DFT results

Mn4NiZn5 in #65, +2% isotropic strain within the (001) plane / GGA-PBEsol / net moment 1.1 μB/atom